Calculated properties

La4Ir8Si3Ge5 (space group C2) by PET-MAD-S 1.6 (machine-learned potential) -> transverse speed of sound in a polycrystal 2.130 km/s, elastic Debye temperature 270.1 K
LaTe2S, two-dimensional structure by HISS (remark: doubtful) -> work function 5.01 eV
TaWS3Se (space group Pm), two-dimensional structure, 1 ML by rVV10 -> density of states within about 0.2 eV of the Fermi level 0.423 states/eV per atom
MgScNb2N4 (space group P2/m), O substituting for N (next to 2 Mg, 3 Nb and 1 Sc), 1 in 16 by DFT (r2SCAN) (remark: doubtful: the cells may differ in a second way, such as a distortion that only some of them made, so their differences needn't come from the stated change) -> substitution energy -2.77 eV
CuIn (space group P63/mmc), Cd on the In site, substitution level 1/12 by r2SCAN+D3(BJ)+SOC (remark: doubtful: it includes the strain energy of another functional's geometry) -> substitution energy -0.02 eV
LiInSi2O6 (space group C2/c), (001) surface, 5.1 Å film by DFT (r2SCAN) -> surface energy 1.44 J/m2
SnZrNb2S8 (space group P2/m), neutral Sn on the Nb site (site 2 of 2), 24-atom host supercell, chemical potentials taken from the elemental phases by SG4 (remark: doubtful: it includes the strain energy of another functional's geometry) -> formation energy 1.79 eV
Cd2HgSe2Te(010) surface (space group Cm), thickness t = 11.0 Å by r2SCAN+D3(BJ)-ATM -> calculated smallest direct gap 1.266 eV